r²SCAN gives an O atom (bonded to 2 In and 1 Ga; 3.22 Å from the defect) at an O vacancy (charge 0; the missing O was bonded to 3 In; nearest metals In at 1.8 Å, In at 2.0 Å, In at 2.6 Å, Ga at 3.4 Å and Ga at 4.0 Å) in amorphous In-Ga-Zn-O (In:Ga:Zn = 1:2:1) (remark: such values missed their lab check; a learned potential made the glass; includes a lasting rearrangement of the glass) a ¹⁷O quadrupole coupling constant (C_Q) of 5.29 MHz and a η_Q of 0.28.
r²SCAN with semicore states predicts that an O atom (bonded to 1 In, 1 Ga and 1 Zn at 1.82 to 2.05 Å) (the higher in coupling of 2 such) in amorphous InGaZnO4 with a low mass density of 5.24 g cm⁻³ (defect-free, melt-quenched sample 5) (remark: such values missed their lab check; a learned potential made the glass) has a ¹⁷O quadrupole coupling constant (C_Q) of 5.49 MHz.
r²SCAN predicts that an O atom (bonded to 4 In at 2.15 to 2.33 Å) in indium zinc oxide (amorphous, 5 In per 1 Zn) (defect-free, melt-quenched sample 1) (remark: such values missed their lab check; a learned potential made the glass) has a ¹⁷O quadrupole coupling constant (C_Q) of -2.53 MHz and a η_Q of 0.57.
HSE06 on r²SCAN geometries predicts that an O atom (bonded to 2 In, 1 Ga and 1 Zn at 1.84 to 2.35 Å) in amorphous In-Ga-Zn-O (In:Ga:Zn = 2:2:1) (defect-free, melt-quenched sample 4) (remark: such values missed their lab check; a learned potential made the glass) has a ¹⁷O quadrupole coupling constant (C_Q) of -1.53 MHz.
HSE06 on r²SCAN geometries gives an O atom (bonded to 3 In and 1 Zn at 2.00 to 2.20 Å) in amorphous In-Ga-Zn-O (In:Ga:Zn = 3:1:2) (defect-free, melt-quenched sample 2) (remark: such values missed their lab check; a learned potential made the glass) a ¹⁷O quadrupole coupling constant (C_Q) of 0.54 MHz.
LAK on r²SCAN geometries gives an O atom (bonded to 3 In at 2.07 to 2.14 Å) in amorphous In2O3 (defect-free, quenched sample 3) (remark: such values missed their lab check; a learned potential made the glass) a ¹⁷O quadrupole coupling constant (C_Q) of 1.14 MHz.
LAK on r²SCAN geometries gives an O atom (bonded to 1 In and 3 Zn; 3.61 Å from the defect) at an O vacancy holding two H (charge +2; as one H on metal and a hydroxyl; the missing O was bonded to 2 In and 2 Zn; nearest metals In at 2.0 Å, Zn at 2.1 Å, In at 2.7 Å, Zn at 3.3 Å and Zn at 3.4 Å) in indium zinc oxide (amorphous, 2 In per 1 Zn) (remark: such values missed their lab check; a learned potential made the glass) a ¹⁷O quadrupole coupling constant (C_Q) of 2.43 MHz.
r²SCAN gives an O atom (bonded to 1 In, 1 Ga and 1 Zn; 2.53 Å from the defect) at an O vacancy holding two H (charge +2; as one H on metal and a hydroxyl; the missing O was bonded to 2 In and 1 Zn; nearest metals In at 1.9 Å, Zn at 2.3 Å, In at 2.6 Å, Ga at 2.9 Å and Ga at 3.3 Å) in amorphous In-Ga-Zn-O (In:Ga:Zn = 3:2:1) (remark: such values missed their lab check; a learned potential made the glass) a ¹⁷O quadrupole coupling constant (C_Q) of 5.45 MHz and a η_Q of 0.15.
r²SCAN predicts that an O atom (bonded to 2 In, 1 Ga and 1 Zn; 2.86 Å from the defect) at interstitial H (charge -1; as H on metal; nearest metals Ga at 1.8 Å, In at 2.1 Å, Zn at 2.6 Å, Zn at 2.7 Å and In at 3.0 Å) in amorphous In-Ga-Zn-O (In:Ga:Zn = 2:1:1) (remark: such values missed their lab check; a learned potential made the glass; usually not the lowest form at this charge) has a ¹⁷O quadrupole coupling constant (C_Q) of 2.88 MHz and a η_Q of 0.72.
HSE06 on r²SCAN geometries predicts that an O atom (bonded to 1 In, 1 Ga and 2 Zn; 3.85 Å from the defect) at an O vacancy holding two H (charge +2; as one H on metal and a hydroxyl; the missing O was bonded to 1 In and 3 Zn; nearest metals Zn at 2.0 Å, Zn at 2.0 Å, In at 2.1 Å, Zn at 2.4 Å and Zn at 3.6 Å) in amorphous In-Ga-Zn-O (In:Ga:Zn = 1:1:2) (remark: such values missed their lab check; a learned potential made the glass) has a ¹⁷O quadrupole coupling constant (C_Q) of 2.32 MHz.
LAK on r²SCAN geometries predicts that an O atom (bonded to 1 In and 3 Zn; 3.36 Å from the defect) at interstitial H (charge +1; as a hydroxyl; nearest metals Zn at 2.5 Å, In at 2.6 Å, Zn at 2.6 Å, Zn at 2.6 Å and Zn at 2.6 Å) in amorphous In-Zn oxide (In:Zn = 1:3) (remark: such values missed their lab check; a learned potential made the glass) has a ¹⁷O quadrupole coupling constant (C_Q) of -3.16 MHz.
LAK on r²SCAN geometries predicts that an O atom (bonded to 2 In and 2 Zn; 2.90 Å from the defect) at interstitial H (charge -1; as H on metal; nearest metals Zn at 1.6 Å, Zn at 1.7 Å, Zn at 2.9 Å, Ga at 3.2 Å and In at 3.5 Å) in amorphous In-Ga-Zn-O (In:Ga:Zn = 1:1:4) (remark: such values missed their lab check; a learned potential made the glass; usually not the lowest form at this charge; includes a lasting rearrangement of the glass) has a ¹⁷O quadrupole coupling constant (C_Q) of -2.85 MHz.